Calculated properties

formula & space group & case & method & remark & result \\
\hline
hydroxyl-covered monoclinic HfO$_2$($\bar{1}$11) with OH densities of 2.3 nm⁻² (terminal) and 2.3 nm⁻² (bridging) & - & N atom (bonded to 2 C and Hf, and to Hf of the surface) of intact adsorbed HfCp(NMe2)3, surface coverage 0.76 nm⁻² & r²SCAN ΔSCF on r²SCAN+rVV10 geometries & not checked against measurements & core-level N 1s binding-energy shift (relative to N bonded to 2 C and Hf in gaseous HfCp(NMe2)3) 0.84 eV; initial-state part of the N 1s shift (relative to N bonded to 2 C and Hf in gaseous HfCp(NMe2)3) 1.86 eV; final-state (screening) part of the N 1s shift (relative to N bonded to 2 C and Hf in gaseous HfCp(NMe2)3) -1.02 eV \\
beta-Si3N4 & P63/m & interstitial H, charge +1, atom: N with 1 H at 1.08 Å and 3 Si at 1.83 Å, 1.1 Å from the defect & r²SCAN ΔSCF & such values missed their lab check & core-level N 1s binding-energy shift (relative to the same site in the perfect crystal) 2.25 eV; core-level N 1s binding-energy shift (relative to the mean over N's sites in the perfect crystal) 1.95 eV; initial-state part of the N 1s shift (relative to the same site in the perfect crystal) 2.24 eV; final-state (screening) part of the N 1s shift (relative to the same site in the perfect crystal) 0.01 eV \\
wurtzite GaN & P63mc & Sn on Ga's site next to interstitial H, charge 0, atom: N with 3 Ga at 1.96 to 1.97 Å and 1 Sn at 2.11 Å, 2.1 Å from the defect & PBEsol ΔSCF on r²SCAN geometries & such values missed their lab check & core-level N 1s binding-energy shift (relative to the perfect crystal) 0.18 eV \\
SiO$_2$(101) (α-cristobalite, single SiOH: 4.9 nm⁻²) & - & N atom (in C10H23MoN3; bonded to C and Mo; accepting an H bond from O; one of 2 alike) of the adsorbed product of the step O-Mo(NtBu)2(NMe2)* + O → O-Mo(NtBu)2(NMeCH2)* + OH (earlier: Mo(NtBu)2(NMe2)2 binds at O-H and loses NMe2 as HNMe2), surface coverage 0.61 nm⁻² & HSE06 ΔSCF on r²SCAN+rVV10 geometries & not checked against measurements; the product may have lower forms & core-level N 1s binding-energy shift (relative to N bonded to C and Mo in gaseous Mo(NtBu)2(NMe2)2) 0.45 eV \\
pristine RuAl(110) & - & N atom (bonded to 2 C and Al, and to Ru of the surface; one of 2 alike) of intact adsorbed Al(NMe2)3, surface coverage 1.00 nm⁻² & PBEsol ΔSCF on r²SCAN+rVV10 geometries & not checked against measurements & core-level N 1s binding-energy shift (relative to N bonded to 2 C and Al in gaseous Al(NMe2)3, after adding the adsorbate-free surface's work function) -0.03 eV \\
Ru(0001), with a full layer of H in fcc hollows & - & N atom (bonded to 2 C) of intact adsorbed 1,2,4-triazole, coverage 0.99 per nm² & r²SCAN ΔSCF on r²SCAN+rVV10 geometries & not checked against measurements; a charge-transfer final state, so the main line may lie higher & core-level N 1s binding-energy shift (relative to N bonded to 2 C in gaseous triazole, after adding the adsorbate-free surface's work function) -0.92 eV; final-state (screening) part of the N 1s shift (relative to N bonded to 2 C in gaseous triazole, after adding the adsorbate-free surface's work function) -2.04 eV \\
wurtzite AlN & P6$_3$mc, no. 186 & Al-site Pt (PtAl), charge -3, atom: N with 3 Al at 1.78 to 1.82 Å and 1 Pt at 2.10 Å, 2.1 Å from the defect & HSE06 ΔSCF on r²SCAN geometries & such values missed their lab check & core-level N 1s binding-energy shift (relative to the perfect crystal) -2.41 eV \\
diamond cubic Si & Fd-3m & Ga on Si's site next to N on Si's site, charge 0, atom: N with 3 Si at 1.87 to 1.88 Å, part of the defect & HSE06 ΔSCF on r²SCAN geometries & such values missed their lab check; one k-point can split like atoms by about 0.3 eV & core-level N 1s binding-energy shift (relative to N on Si's site at charge -1) 0.95 eV \\
adsorbate-free Ir (111) facet & - & N atom (bonded to N) of intact adsorbed N2, surface coverage 0.98 nm⁻² & r²SCAN ΔSCF on r²SCAN+rVV10 geometries & not checked against measurements & core-level N 1s binding-energy shift (relative to N bonded to N in gaseous N2, after adding the adsorbate-free surface's work function) -5.38 eV; initial-state part of the N 1s shift (relative to N bonded to N in gaseous N2, after adding the adsorbate-free surface's work function) 0.46 eV; final-state (screening) part of the N 1s shift (relative to N bonded to N in gaseous N2, after adding the adsorbate-free surface's work function) -5.84 eV \\
bare Mo(110) & - & N atom (bonded to 2 C and Zr, and to Mo of the surface; one of 3 alike) of intact adsorbed Zr(NMe2)4, coverage 0.89 per nm² & RPBE ΔSCF on r²SCAN+rVV10 geometries & not checked against measurements & core-level N 1s binding-energy shift (relative to N bonded to 2 C and Zr in gaseous Zr(NMe2)4, after adding the adsorbate-free surface's work function) 0.30 eV \\
amorphous InGaZnO$_4$ bearing 6.9 OH groups per square nanometer & - & N atom (in C6H18HfN3; bonded to 2 C and Hf, and to Ga of the surface) of the adsorbed product of the step O-H* + Hf(NMe2)4 → O-Hf(NMe2)3* + HNMe2, surface coverage 0.86 nm⁻² & HSE06 ΔSCF on r²SCAN+rVV10 geometries & not checked against measurements; one small patch, and a learned potential made the glass; the surface is metastable, as it has a lower form; the product may have lower forms & core-level N 1s binding-energy shift (relative to N bonded to 2 C and Hf in gaseous Hf(NMe2)4) 0.51 eV \\
orthorhombic Si$_2$N$_2$O & Cmc2$_1$, no. 36 & vacancy-B pair (VO–BSi), charge -1, atom: N with 1 B at 1.50 Å and 2 Si at 1.73 Å, 1.5 Å from the defect & PBEsol ΔSCF on r²SCAN geometries & such values missed their lab check & core-level N 1s binding-energy shift (relative to the perfect crystal) -0.60 eV \\
adsorbate-free W (110) facet & - & N atom (in C8H22MoN4; bonded to 2 C and Mo) of reacted Mo(NMe2)4 (split into C8H22MoN4 (on W) and 2 × H (on W)), surface coverage 0.88 nm⁻² & r²SCAN ΔSCF on r²SCAN+rVV10 geometries & not checked against measurements; other products may be lower; a charge-transfer final state, so the main line may lie higher & core-level N 1s binding-energy shift (relative to N bonded to 2 C and Mo in gaseous Mo(NMe2)4, after adding the adsorbate-free surface's work function) -0.98 eV; final-state (screening) part of the N 1s shift (relative to N bonded to 2 C and Mo in gaseous Mo(NMe2)4, after adding the adsorbate-free surface's work function) -2.18 eV \\